| Compound | Case | Method | Remark | Stable charge across the gap of 4H-SiC [e] |
|---|---|---|---|---|
| Si vacancy with added 4 H near the interface of SiO2 on the polar faces of 4H-SiC | 3.2 Å from the SiO₂/4H-SiC(0001) Si-face interface (interface 1), on the 4H-SiC side | HSE | one site in one model; shallow levels aren't counted | 0.00 |